First-principles data

We ran hybrid DFT (HSE06) on a (101)-oriented Fe5Co3Pd2 surface [P4/mmm, No. 123] (10.8 Å film) and found that its E_vac − EF is 4.07 eV.

We ran rev-vdW-DF2 on La3Rh18GaSi11 [C2, No. 5] and found that its N(E) within ~0.4 eV of EF is 0.376 states/eV per atom.

When the (110) surface of Ti3Te4 [C2/m] (10.7 Å film) is calculated with MVS, the N(E) within ~0.2 eV of EF is 0.751 states/eV per atom.

We ran hybrid DFT (HSE06) on a (101)-oriented Si4C surface [I4_1/amd, No. 141] (10.4 Å film) and found that its calculated Eg is 0.00 eV. As measured, Si0.8C0.2 (alloy, amorphous) has a band gap of 2.0 eV (film, plasma-deposited from SiH4 and C2H4).

We ran HISS on a (100)-oriented Cd3Zn2S5 surface [C2, No. 5] (17.9 Å film) and found that its CBM depth below vacuum is 4.60 eV.

We ran DFT (r2SCAN) on Sn2In3AuS8 [R3m, No. 160] and found that its cell parameter a is 7.954 Å and its c is 18.12 Å.

We ran hybrid DFT (HSE06) on the (0001) surface of AgSnCl3 [R-3] (12.0 Å film) and found that its calculated Eg is 4.02 eV.

When a (001)-oriented Ta2Cr surface [I4/mmm, No. 139] (9.7 Å film) is calculated with DFT (PBEsol), the N(E) within ~0.2 eV of EF is 0.830 states/eV per atom.

We ran r2SCAN+D3(BJ) on Ga3AlTeSe3 [P3m1, No. 156] and found that its cell parameter a is 3.836 Å and its c is 32.78 Å.

When a (11-20)-oriented Mg2Zn3S4Te surface [R3m, No. 160] (7.9 Å film) is calculated with hybrid DFT (HSE06), the calculated smallest valence-to-conduction band gap at the same k-point is 3.047 eV.

We ran DFT (PBEsol) on a (100)-oriented NaBH3 surface [P-1, No. 2] (14.3 Å film) (remark: doubtful: a missing or small moment may come from starting with too little spin, or none) and found that its E_vac − EF is 4.09 eV.

When K2CdSbH [P2_1/m, No. 11] is calculated with DFT (r2SCAN) (remark: doubtful), the direction-averaged hole mass mh (harmonic mean) is 0.433 mₑ.

When substitutional Ga on the Sb site (site 2 of 3) in Co4AsSb3 [Pmm2, No. 25] (1 in 12) is calculated with hybrid DFT (HSE06), the N(E) within ~0.4 eV of EF is 0.449 states/eV per atom.

We ran DFT (r2SCAN) on a neutral vacant Y site in YVN2 [P6_3/mmc, No. 194] (32-atom cell, from the pure elements) and found that its defect formation energy is 4.26 eV.

We ran DFT (LDA) on a sheet of ZrTi2Sn2S10 [C2/m] (1 layer) and found that its electron effective mass m* is 0.64 mₑ.

We ran DFT (r2SCAN) on a neutral vacant Ru site (site 1 of 3) in Ta5NbW3Ru3 [Pm, No. 6] (24-atom cell) and found that its average nearest-neighbor outward relaxation at the defect site is -0.045 Å and its maximum atomic displacement in the host lattice is 0.049 Å.

We ran r2SCAN+D3(BJ) on Nb2Te [P4/nmm, No. 129] and found that its N(E) within ~0.4 eV of EF is 0.624 states/eV per atom.

We ran DFT (r2SCAN) on substitutional O on the Cl site in TlCoBiCl6 [P312, No. 149] (1 in 18) and found that its net spin magnetization integrated over the cell is 10 μ_B and its highest spin magnetic moment among all atomic sites is 2.736 μ_B.

We ran vdW-DF3-opt1 on a freestanding sheet of WMoS3Se [Pmn2_1, No. 31] (3 layers) (remark: doubtful) and found that its ionization potential is 5.87 eV.

We ran DFT (PBEsol) on Pt4PdAu [P4/mmm, No. 123] and found that its calculated Eg is 0.00 eV.

When Fe2Ni5 [C2/c, No. 15] is calculated with EAM (force field), the bulk modulus B0 is 142 GPa.

We ran DFT (LDA) on a (110)-oriented Ba2SrMg surface [P4/mmm, No. 123] (18.3 Å film) (remark: doubtful: it includes the strain energy of another functional's geometry) and found that its surface energy is 0.41 J/m².

When a (101)-oriented Nb4VGa3 surface [I4/mcm, No. 140] (4.4 Å film) is calculated with DFT (r2SCAN), the E_vac − EF is 3.92 eV.

We ran hybrid DFT (HSE06) on a film, in (100) orientation, of Zr3Ta2C5 (about 14 Å thick ({211} on the underlying cubic axes), with Al for the outermost Ta) and found that its N(E) within ~0.2 eV of EF is 0.277 states/eV per atom.

We ran DFT (r2SCAN) on substitutional Cd on the In site in Au3In3Sb [R-3, No. 148] (1 in 12) (remark: doubtful) and found that its N(E) within ~0.4 eV of EF is 0.334 states/eV per atom.

When Ga2AlPAs2 [Cm, No. 8] is calculated with DFT (r2SCAN), the cell parameter a is 6.854 Å, the lattice parameter b is 11.88 Å and the c is 3.959 Å.

We ran sX-LDA on a (100)-oriented RbKMgH4 surface [I4mm, No. 107] (6.1 Å film) and found that its CBM depth below vacuum is 1.23 eV.

We ran PBEsol+D3(BJ) on Al6P3AsSb2 [P3m1, No. 156] and found that its calculated electronic gap between occupied and empty levels is 0.130 eV.

We ran MS0 on a neutral Ag-on-Co antisite in Co2AgAl4 [R-3m, No. 166] (28-atom cell, from the pure elements) (remark: doubtful: it includes the strain energy of another functional's geometry) and found that its defect formation energy is 0.27 eV.

We ran r2SCAN0 on Ba2H3I [P-3m1, No. 164] and found that its calculated largest spacing between adjacent energy levels near the Fermi level is 4.104 eV and its calculated electronic gap between occupied and empty levels is 4.104 eV.

We ran DFT (PBEsol) on substitutional Ga on the Ge site (next to 1 Ge, 3 Hf and 5 Mo) in Hf2Mo3Ge4 [P2_1/c, No. 14] (1 in 16) and found that its substitution energy E_sub is -0.04 eV.

When AlZn7S5Te3 [P1, No. 1] (close pair) is calculated with B1WC, the calculated largest spacing between adjacent energy levels near the Fermi level is 1.158 eV and the calculated electronic gap between occupied and empty levels is 1.158 eV.